La4Co3Al16 (P4/mmm, No. 123) by DFT-r2SCAN → small-sphere absorption in water over the 400–700 nm range 10 μm²/μm³, small-sphere absorption in water over the 700–1350 nm range 4.1 μm²/μm³
Ca6PtP2 (P-62m, No. 189) by r2SCAN+rVV10 → small-sphere absorption in water over the 400–700 nm range 15 μm²/μm³, small-sphere absorption in water over the 700–1350 nm range 6.6 μm²/μm³